DFT results

Formula	Symmetry	System	lab value	Functional	Remark	Result
(100)-oriented monoclinic TiAgIn surface	C2/m	7.1 Å slab	-	DFT-r2SCAN	-	theoretical E_gap 0.00 eV
(010)-oriented orthorhombic RbC surface	Pnma	4.7 Å slab	-	DFT-PBEsol	-	specific surface energy 0.16 J m-2
trigonal Sc4InGa3N8	P3m1	-	-	rVV10	-	theoretical widest band gap in the vicinity of the Fermi level 1.293 eV; theoretical gap between the highest occupied and lowest unoccupied levels 1.293 eV
tetragonal NbRu2RhAl2	P4mm	-	-	DFT-PBEsol	-	wavenumber of the lowest-lying optical phonon at the Brillouin zone centre (negative if imaginary) 111.4 cm^-1
orthorhombic Ba2InGa3	Fmmm	In(Ga) (q = 0) (site 1 of 2), 24-atom host supercell	-	DFT-HSE06	-	density of states N(E) averaged over approximately EF ± 0.4 eV 0.465 states/eV per atom
Mo2GaC MAX phase	P63/mmc	Ag substituting for Mo, 6.25% Ag	-	r2SCAN+SOC	-	density of states N(E) averaged over approximately EF ± 0.4 eV 0.520 states/eV per atom
hexagonal Ir (iridium)	P6_3/mmc	(0001) slab, 4.4 Å slab	bulk Ir (fcc, Fm-3m): band gap = 0 eV (a metal, no gap)	optPBE-vdW	-	theoretical E_gap 0.00 eV
monoclinic In5GaP3As3	Pm	Al(In) (site 2 of 5), 1 out of 10	-	DFT-HSE06	doubtful: it includes the strain energy of another functional's geometry	energy of substitution -0.69 eV